First-principles data

α-cristobalite SiO2(101) with 4.9 Si-CH3 per nm², etch step (*O)3Si(CH3) + HCl(g) → (*O)3SiCl + CH4(g) (HCl replacing CH3), 1.63 nm² cell by HSE06-D3(BJ)//r2SCAN+rVV10 with a CCSD(T) cluster correction (remark: not checked against measurements) → adsorption energy before reaction (negative if bound) -0.29 eV, reaction energy (from the separated reactants to the separated products) -1.08 eV, reaction energy (from the separated reactants to the adsorbed products, before desorption) -1.17 eV, desorption energy of the gaseous product 0.09 eV
otherwise H-passivated Si(001)-2×1 surface, reaction SiCl2(g) → SiCl2* (addition to dangling bonds; the Si atom bridges the two sites) at the two atoms of one dimer (bare Si and bare Si), 2.36 nm² cell by rev-vdW-DF2//r2SCAN+rVV10 (remark: not checked against measurements; one of the step's bonds has already formed) → adsorption energy before reaction (negative if bound) -1.89 eV